Computed values

Crystal  Case  Functional  Remark  Result
α-cristobalite SiO2(101) with 4.9 Si-CH3 per nm²  O atom (in N2O; bonded to N, and to Si of the surface) of reacted N2O (turned into CH3N2O (with CH3 from the slab, on Si)), coverage 0.61 per nm²  PBEsol ΔSCF on r2SCAN+rVV10 geometries  its lab check passed, but had no case like this; other products may be lower  binding energy E_b of the oxygen 1s level with respect to the vacuum level of the surface without adsorbates (calibrated to one measured line) 537.01 eV; O 1s binding energy shift relative to the substrate peak 0.22 eV
amorphous Al2O3 with 7.2 OH per nm²  surface O atom (bonded to 3 Al, and to Ta of the adsorbate; 1.7 Å below the adsorbate-free surface's top heavy atom) beside intact adsorbed TaF5, coverage 0.90 per nm²  HSE06 ΔSCF on r2SCAN+rVV10 geometries  its lab check passed, but had no case like this; one small patch, and a learned potential made the glass; the surface is metastable, as it has a lower form; a bond of the surface opens  binding energy E_b of the oxygen 1s level with respect to the vacuum level of the surface without adsorbates (calibrated to one measured line) 536.14 eV; O 1s binding energy shift relative to the substrate peak 0.15 eV
clean (001)-oriented monoclinic HfO2 surface  surface O atom (bonded to H and 2 Hf; donating an H bond to O; level with the adsorbate-free surface's top heavy atom) beside reacted MeOH (split into CH3O (on Hf) and H (on O)), adsorbed at an areal density of 0.95/nm²  HSE06 ΔSCF on r2SCAN+rVV10 geometries  its lab check passed, but had no case like this; the surface is metastable, as it has a lower form; other products may be lower  binding energy E_b of the oxygen 1s level with respect to the vacuum level of the surface without adsorbates (calibrated to one measured line) 537.42 eV; O 1s binding energy shift relative to the substrate peak 1.38 eV
pristine Ru(0001)  O atom (bonded to 3 Ru of the surface) of the adsorbed product of the step OMe* → O* + CH3* (earlier: OMe is adsorbed alone), adsorbed at an areal density of 0.99/nm²  r2SCAN ΔSCF on r2SCAN+rVV10 geometries  the product may have lower forms  O 1s binding energy (referenced to the Fermi level, calibrated to one measured line) 530.34 eV
dimerized Si(100) (2×1) fully covered by OH/H pairs, one per dimer, with the OH groups in line along one side of the row  surface O atom (bonded to Si, and to C of the adsorbate; level with the adsorbate-free surface's top heavy atom) beside reacted CF2 (turned into CHF2 (with H from the slab, on O)), adsorbed at an areal density of 0.85/nm²  HSE06 ΔSCF on r2SCAN+rVV10 geometries  other products may be lower  binding energy E_b of the oxygen 1s level with respect to the vacuum level of the surface without adsorbates (calibrated to one measured line) 537.03 eV